Relaxed structures from a DFT study of Si in place of Hf paired with a vacancy of O at the 180° domain wall on (100) in polar orthorhombic (Pca21) Hf0.5Zr0.5O2

They can include metastable forms and reference structures, such as a clean host or a free molecule. Learned potentials proposed many of the starting structures, and made any amorphous part.

The defect with the wall at one place (Hf31O127SiZr32), relaxed in r2SCAN+rVV10:
191
Lattice="5.0629 5.039 0 -5.0629 5.039 0 -0.0854 -0.0874 41.9046" pbc="T T T"
Hf -4.946 4.953 0.153
Hf 0.117 4.953 0.153
O -2.822 5.796 0.577
O 2.241 5.796 0.577
O -1.224 3.438 1.244
O -1.224 8.477 1.244
O 1.29 3.606 1.355
O 1.291 8.645 1.355
O -0.471 0.811 1.911
O -0.471 5.85 1.911
Zr -2.414 4.912 2.437
Zr 2.649 4.912 2.437
Hf 0.073 2.577 2.769
Hf 0.073 7.616 2.769
O -3.101 6.659 3.219
O 1.961 6.659 3.219
O -1.167 3.945 3.846
O 3.896 3.945 3.846
O -3.718 3.932 3.986
O 1.345 3.932 3.986
O -0.593 1.567 4.504
O -0.593 6.606 4.504
Zr -2.453 2.555 5.052
Zr -2.453 7.594 5.052
Hf 0.078 4.897 5.391
Hf 0.078 9.936 5.391
O -3.143 5.871 5.873
O 1.919 5.871 5.873
O -1.181 3.523 6.449
O -1.181 8.562 6.449
O 1.334 3.527 6.617
O 1.334 8.567 6.617
O -0.612 0.855 7.128
O -0.612 5.894 7.128
Zr -2.459 4.896 7.681
Zr 2.604 4.896 7.681
Hf 0.067 2.554 8.014
Hf 0.067 7.593 8.014
O -3.162 6.611 8.507
O 1.901 6.611 8.507
O -1.192 3.915 9.07
O 3.871 3.915 9.07
O -3.737 3.914 9.246
O 1.325 3.915 9.245
O -0.624 1.542 9.752
O -0.624 6.581 9.751
Zr -2.472 2.534 10.308
Zr -2.472 7.573 10.307
Hf 0.057 4.882 10.64
Hf 0.057 9.921 10.64
O -3.172 5.857 11.137
O 1.889 5.858 11.137
O -1.2 3.511 11.694
O -1.199 8.55 11.692
O 1.314 3.509 11.872
O 1.315 8.55 11.875
O -0.638 0.842 12.377
O -0.639 5.88 12.378
Zr -2.48 4.88 12.936
Zr 2.584 4.878 12.935
Hf 0.048 2.535 13.266
Hf 0.049 7.573 13.268
O -3.19 6.589 13.765
O 1.88 6.592 13.764
O -1.211 3.893 14.321
O 3.854 3.894 14.314
O -3.756 3.892 14.509
O 1.306 3.898 14.501
O -0.649 1.522 15.006
O -0.646 6.557 15.003
Zr -2.49 2.515 15.564
Zr -2.49 7.554 15.562
Hf 0.035 4.861 15.892
Hf 0.043 9.907 15.896
O -3.184 5.836 16.395
O 1.857 5.847 16.394
O -1.22 3.495 16.948
O -1.213 8.535 16.925
O 1.293 3.485 17.124
O 1.299 8.542 17.15
O -0.66 0.832 17.635
O -0.661 5.859 17.642
Zr -2.491 4.856 18.204
Zr 2.565 4.863 18.184
Hf 0.024 2.522 18.521
Hf 0.045 7.548 18.522
O -3.227 6.557 19.019
O 1.876 6.58 19.03
O 3.843 3.861 19.517
O -1.226 3.866 19.582
O 1.289 3.896 19.73
O -3.774 3.846 19.818
O -0.646 1.513 20.307
O -0.67 6.542 20.273
Zr -2.516 7.532 20.794
Zr -2.492 2.498 20.859
Hf 0.061 4.875 21.142
Hf 0.019 9.87 21.156
O -3.152 5.734 21.643
O 1.931 5.795 21.613
O -1.328 8.635 22.05
O -1.285 3.621 22.237
O 1.238 3.43 22.29
O 1.152 8.324 22.574
O -0.522 0.794 22.965
O -0.318 5.938 22.995
Zr 2.657 4.725 23.382
Zr -2.585 4.948 23.488
Hf 0.034 2.572 23.731
Si 0.584 7.124 23.768
O 2.224 6.66 24.134
O -2.93 6.846 24.099
O -1.326 3.834 24.855
O 1.149 4.182 24.856
O 3.669 3.96 25.012
O -3.753 4.341 25.04
O 0.135 1.789 25.626
Zr -2.686 2.668 26.017
Zr 2.362 2.654 25.984
Hf -0.143 4.884 26.344
Hf 4.895 4.96 26.324
O -1.941 5.953 26.719
O 2.922 5.928 26.809
O 1.121 3.564 27.432
O 1.118 8.563 27.44
O -1.383 3.626 27.536
O -1.398 8.673 27.601
O 0.504 5.978 27.976
O 0.561 0.898 28.095
Zr -2.679 4.976 28.61
Zr 2.382 4.98 28.615
Hf -0.124 2.608 28.964
Hf -0.139 7.674 28.953
O -1.984 6.683 29.43
O 3.102 6.693 29.438
O -3.933 4 30.022
O 1.117 3.993 30.013
O -1.393 3.99 30.171
O 3.671 3.98 30.198
O 0.548 1.624 30.703
O 0.567 6.638 30.662
Zr -2.657 2.614 31.239
Zr 2.401 2.612 31.247
Hf -0.127 4.952 31.574
Hf 4.935 4.952 31.582
O -1.961 5.931 32.068
O 3.097 5.931 32.073
O 1.129 3.584 32.635
O 1.128 8.617 32.634
O -1.385 3.581 32.8
O -1.387 8.622 32.811
O 0.562 0.911 33.324
O 0.558 5.954 33.314
Zr -2.655 4.951 33.869
Zr 2.406 4.955 33.87
Hf -0.125 2.61 34.205
Hf -0.125 7.649 34.206
O -1.962 6.67 34.697
O 3.101 6.673 34.697
O -3.928 3.971 35.26
O 1.134 3.97 35.259
O -1.382 3.978 35.423
O 3.68 3.978 35.426
O 0.553 1.604 35.956
O 0.555 6.64 35.953
Zr -2.653 2.595 36.492
Zr 2.409 2.595 36.492
Hf -0.119 4.936 36.833
Hf 4.943 4.936 36.833
O -1.97 5.902 37.321
O 3.093 5.902 37.321
O 1.138 3.571 37.89
O 1.138 8.609 37.89
O -1.382 3.547 38.024
O -1.383 8.586 38.025
O 0.519 0.866 38.612
O 0.518 5.905 38.612
Zr -2.63 4.925 39.112
Zr 2.433 4.925 39.112
Hf -0.15 2.595 39.449
Hf -0.15 7.634 39.449
O -2.102 6.727 39.907
O 2.961 6.727 39.907
O -3.848 3.87 40.522
O 1.214 3.87 40.522
O -1.306 4.084 40.625
O 3.757 4.084 40.625
O 0.193 1.675 41.259
O 0.193 6.714 41.259
Zr -2.642 2.535 41.732
Zr 2.42 2.535 41.732

The defect with the wall at one place (Hf31O127SiZr32), relaxed in r2SCAN+rVV10:
191
Lattice="5.0629 5.039 0 -5.0629 5.039 0 -0.0854 -0.0874 41.9046" pbc="T T T"
Hf -4.945 4.945 0.154
Hf 0.118 4.945 0.154
O -2.822 5.787 0.578
O 2.241 5.788 0.578
O -1.224 3.43 1.245
O -1.225 8.469 1.245
O 1.29 3.598 1.356
O 1.29 8.637 1.356
O -0.472 0.802 1.912
O -0.472 5.841 1.912
Zr -2.415 4.903 2.438
Zr 2.648 4.904 2.438
Hf 0.071 2.569 2.77
Hf 0.071 7.608 2.77
O -3.103 6.65 3.22
O 1.96 6.65 3.22
O -1.169 3.937 3.847
O 3.894 3.937 3.847
O -3.72 3.924 3.988
O 1.343 3.924 3.988
O -0.596 1.559 4.505
O -0.595 6.598 4.505
Zr -2.455 2.547 5.053
Zr -2.455 7.586 5.053
Hf 0.075 4.889 5.392
Hf 0.075 9.928 5.392
O -3.147 5.863 5.874
O 1.915 5.863 5.874
O -1.185 8.554 6.45
O -1.185 3.515 6.45
O 1.33 3.519 6.618
O 1.33 8.558 6.619
O -0.616 0.846 7.129
O -0.616 5.885 7.129
Zr -2.463 4.888 7.682
Zr 2.6 4.888 7.682
Hf 0.062 2.546 8.016
Hf 0.062 7.585 8.016
O -3.168 6.603 8.508
O 1.895 6.603 8.508
O -1.198 3.907 9.072
O 3.865 3.907 9.071
O -3.743 3.906 9.248
O 1.319 3.907 9.246
O -0.631 1.534 9.753
O -0.631 6.573 9.752
Zr -2.478 2.526 10.309
Zr -2.478 7.565 10.309
Hf 0.049 4.873 10.641
Hf 0.05 9.913 10.642
O -3.18 5.849 11.138
O 1.881 5.85 11.138
O -1.208 3.503 11.695
O -1.207 8.542 11.693
O 1.306 3.501 11.874
O 1.307 8.542 11.877
O -0.647 0.834 12.378
O -0.648 5.872 12.379
Zr -2.488 4.872 12.937
Zr 2.575 4.871 12.937
Hf 0.038 2.528 13.267
Hf 0.04 7.565 13.269
O -3.2 6.58 13.767
O 1.87 6.584 13.766
O -1.221 3.885 14.322
O 3.845 3.887 14.316
O -3.766 3.883 14.512
O 1.296 3.89 14.502
O -0.66 1.514 15.006
O -0.658 6.549 15.003
Zr -2.501 2.506 15.566
Zr -2.501 7.546 15.564
Hf 0.023 4.854 15.893
Hf 0.031 9.898 15.898
O -3.199 5.831 16.399
O 1.844 5.84 16.395
O -1.233 3.488 16.949
O -1.225 8.527 16.929
O 1.282 3.477 17.126
O 1.286 8.537 17.156
O -0.677 0.824 17.631
O -0.677 5.854 17.64
Zr -2.504 4.852 18.206
Zr 2.553 4.854 18.186
Hf 0.008 2.512 18.52
Hf 0.028 7.542 18.526
O -3.25 6.543 19.028
O 1.861 6.574 19.027
O 3.828 3.856 19.523
O -1.243 3.856 19.582
O 1.271 3.887 19.732
O -3.785 3.839 19.833
O -0.67 1.502 20.296
O -0.694 6.528 20.263
Zr -2.537 7.529 20.799
Zr -2.506 2.482 20.852
Hf 0.03 4.858 21.138
Hf 0.003 9.868 21.174
O 1.889 5.787 21.6
O -3.16 5.749 21.682
O -1.357 8.634 22.059
O -1.309 3.596 22.239
O 1.218 3.41 22.314
O 1.111 8.361 22.598
O -0.576 0.81 22.932
O -0.378 5.951 22.952
Zr 2.617 4.756 23.364
Zr -2.594 4.912 23.503
Hf -0.031 2.581 23.777
Si 0.507 7.125 23.769
O 2.14 6.671 24.097
O -3.154 6.724 24.303
O -1.261 3.962 24.834
O 1.18 4.065 24.861
O 3.707 4.001 24.977
O -3.693 4.215 25.105
O -0.545 1.665 25.619
Zr -2.558 2.603 26.023
Zr 2.501 2.727 26.002
Hf -0.069 9.909 26.306
Hf -0.003 4.988 26.374
O 2.135 5.791 26.719
O -1.875 5.999 26.738
O 1.155 3.458 27.432
O -1.324 3.621 27.502
O 1.178 8.44 27.498
O 3.717 3.771 27.59
O 0.606 0.88 28.003
O 0.253 5.813 28.269
Zr -2.598 4.962 28.582
Zr 2.279 4.979 28.657
Hf -0.091 2.575 28.94
Hf -0.149 7.679 28.988
O 3.105 6.675 29.341
O -2.06 6.727 29.429
O -3.914 4.02 30.031
O 1.12 3.966 30.045
O -1.377 3.967 30.157
O 3.673 3.962 30.214
O 0.517 1.612 30.695
O 0.579 6.663 30.71
Zr -2.647 2.62 31.232
Zr 2.397 2.594 31.26
Hf -0.124 4.946 31.58
Hf 4.944 4.935 31.578
O -1.959 5.91 32.062
O 3.088 5.922 32.05
O 1.129 3.576 32.642
O 1.144 8.602 32.642
O -1.377 3.572 32.797
O -1.38 8.615 32.817
O 0.569 0.903 33.32
O 0.551 5.936 33.328
Zr -2.649 4.939 33.872
Zr 2.41 4.949 33.867
Hf -0.118 2.601 34.206
Hf -0.12 7.641 34.208
O -1.961 6.663 34.695
O 3.104 6.666 34.692
O -3.923 3.964 35.264
O 1.141 3.963 35.262
O -1.376 3.969 35.423
O 3.685 3.97 35.428
O 0.555 1.596 35.956
O 0.558 6.635 35.958
Zr -2.648 2.587 36.494
Zr 2.414 2.588 36.492
Hf -0.115 4.928 36.834
Hf 4.947 4.928 36.834
O -1.966 5.893 37.321
O 3.096 5.894 37.321
O 1.142 3.562 37.891
O 1.142 8.601 37.891
O -1.378 3.539 38.024
O -1.379 8.578 38.026
O 0.521 0.857 38.614
O 0.521 5.896 38.614
Zr -2.627 4.917 39.113
Zr 2.436 4.917 39.114
Hf -0.147 2.587 39.45
Hf -0.147 7.626 39.45
O -2.1 6.719 39.908
O 2.963 6.719 39.908
O -3.847 3.862 40.523
O 1.216 3.862 40.523
O -1.304 4.076 40.626
O 3.759 4.076 40.627
O 0.195 1.667 41.26
O 0.194 6.706 41.26
Zr -2.642 2.526 41.732
Zr 2.421 2.526 41.732

The defect with the wall at one place (Hf31O127SiZr32), relaxed in r2SCAN+rVV10:
191
Lattice="5.0629 5.039 0 -5.0629 5.039 0 -0.0854 -0.0874 41.9046" pbc="T T T"
Hf -4.949 4.949 0.153
Hf 0.114 4.949 0.153
O -2.825 5.794 0.578
O 2.238 5.794 0.578
O -1.225 3.436 1.243
O -1.225 8.475 1.243
O 1.29 3.603 1.355
O 1.29 8.642 1.355
O -0.472 0.808 1.912
O -0.472 5.847 1.912
Zr -2.415 4.909 2.437
Zr 2.648 4.909 2.437
Hf 0.073 2.574 2.769
Hf 0.073 7.613 2.769
O -3.102 6.656 3.22
O 1.961 6.656 3.22
O -1.167 3.943 3.846
O 3.896 3.943 3.846
O -3.718 3.93 3.987
O 1.345 3.93 3.987
O -0.592 1.565 4.505
O -0.592 6.604 4.505
Zr -2.451 2.554 5.052
Zr -2.451 7.593 5.052
Hf 0.08 4.895 5.391
Hf 0.08 9.934 5.391
O -3.142 5.87 5.875
O 1.921 5.87 5.875
O -1.179 3.522 6.45
O -1.179 8.561 6.449
O 1.336 3.526 6.618
O 1.336 8.565 6.618
O -0.609 0.853 7.129
O -0.609 5.892 7.13
Zr -2.456 4.895 7.682
Zr 2.607 4.895 7.681
Hf 0.071 2.552 8.015
Hf 0.071 7.591 8.015
O -3.159 6.61 8.509
O 1.905 6.61 8.509
O -1.188 3.914 9.072
O 3.875 3.914 9.071
O -3.733 3.913 9.248
O 1.33 3.914 9.247
O -0.62 1.541 9.754
O -0.62 6.58 9.753
Zr -2.467 2.534 10.309
Zr -2.467 7.573 10.309
Hf 0.062 4.881 10.641
Hf 0.062 9.92 10.642
O -3.167 5.857 11.139
O 1.894 5.857 11.139
O -1.194 3.511 11.696
O -1.193 8.549 11.693
O 1.321 3.509 11.875
O 1.321 8.55 11.877
O -0.632 0.842 12.38
O -0.633 5.88 12.38
Zr -2.473 4.88 12.938
Zr 2.59 4.879 12.937
Hf 0.055 2.535 13.268
Hf 0.056 7.573 13.269
O -3.183 6.589 13.768
O 1.887 6.592 13.767
O -1.203 3.894 14.323
O 3.862 3.895 14.317
O -3.748 3.893 14.511
O 1.314 3.898 14.503
O -0.641 1.523 15.008
O -0.639 6.558 15.005
Zr -2.481 2.516 15.567
Zr -2.482 7.555 15.564
Hf 0.044 4.862 15.895
Hf 0.051 9.908 15.898
O -3.179 5.84 16.401
O 1.866 5.848 16.397
O -1.204 8.536 16.93
O -1.211 3.496 16.952
O 1.304 3.488 17.129
O 1.308 8.544 17.152
O -0.653 0.833 17.633
O -0.654 5.862 17.64
Zr -2.482 4.86 18.207
Zr 2.576 4.862 18.188
Hf 0.034 2.522 18.523
Hf 0.049 7.55 18.523
O -3.22 6.556 19.032
O 1.88 6.58 19.029
O 3.852 3.864 19.526
O -1.216 3.871 19.588
O 1.301 3.891 19.743
O -3.763 3.851 19.818
O -0.648 1.512 20.287
O -0.665 6.54 20.264
Zr -2.488 2.492 20.848
Zr -2.505 7.534 20.81
Hf 0.063 4.872 21.144
Hf 0.025 9.878 21.159
O 1.926 5.805 21.61
O -3.143 5.744 21.672
O -1.324 8.651 22.067
O 1.26 3.441 22.334
O -1.278 3.589 22.253
O 1.129 8.345 22.569
O -0.569 0.856 22.912
O -0.361 5.952 22.931
Zr 2.672 4.787 23.388
Zr -2.577 4.883 23.495
Hf 0.022 2.588 23.769
Si 0.458 7.158 23.763
O 2.037 6.64 24.195
O -3.109 6.691 24.252
O 1.286 3.976 24.924
O -1.187 4.054 24.859
O -3.68 4.034 25.043
O 3.782 4.166 24.996
O -0.552 1.707 25.584
Zr 2.599 2.701 25.979
Zr -2.471 2.636 26.066
Hf 0.092 4.903 26.391
Hf -4.991 4.952 26.351
O -3.023 5.947 26.838
O 1.915 5.918 26.843
O -1.197 3.608 27.469
O 1.302 3.581 27.514
O -1.189 8.611 27.468
O 1.325 8.633 27.578
O -0.505 5.966 28.087
O -0.495 0.863 28.206
Zr -2.483 5.008 28.63
Zr 2.6 4.978 28.651
Hf 0.093 2.635 28.987
Hf 0.098 7.708 28.978
O 2.223 6.828 29.36
O -2.873 6.853 29.365
O -1.291 3.891 30.104
O 3.767 3.878 30.122
O -3.84 4.202 30.128
O 1.222 4.203 30.105
O 0.173 1.77 30.848
O 0.181 6.789 30.817
Zr -2.674 2.634 31.26
Zr 2.379 2.629 31.271
Hf -0.133 4.96 31.587
Hf 4.93 4.96 31.596
O -2.109 5.866 31.995
O 2.95 5.865 31.998
O 1.137 3.545 32.677
O 1.137 8.576 32.678
O -1.38 3.594 32.794
O -1.379 8.635 32.798
O 0.5 0.867 33.359
O 0.494 5.907 33.355
Zr -2.672 4.94 33.871
Zr 2.389 4.944 33.871
Hf -0.133 2.607 34.208
Hf -0.133 7.646 34.208
O -1.997 6.681 34.669
O 3.067 6.682 34.669
O -3.935 3.971 35.277
O 1.127 3.971 35.276
O -1.389 3.972 35.42
O 3.673 3.972 35.422
O 0.531 1.607 35.964
O 0.534 6.645 35.963
Zr -2.663 2.591 36.491
Zr 2.4 2.591 36.49
Hf -0.125 4.929 36.834
Hf 4.937 4.929 36.834
O -1.984 5.893 37.311
O 3.079 5.893 37.312
O 1.134 3.563 37.895
O 1.134 8.602 37.895
O -1.387 3.542 38.022
O -1.388 8.58 38.022
O 0.508 0.857 38.614
O 0.508 5.896 38.614
Zr -2.635 4.92 39.111
Zr 2.428 4.92 39.111
Hf -0.154 2.591 39.448
Hf -0.154 7.63 39.448
O -2.109 6.723 39.904
O 2.954 6.723 39.904
O -3.851 3.866 40.524
O 1.211 3.866 40.524
O -1.309 4.08 40.624
O 3.754 4.08 40.624
O 0.185 1.671 41.26
O 0.186 6.71 41.26
Zr -2.643 2.532 41.731
Zr 2.42 2.532 41.731
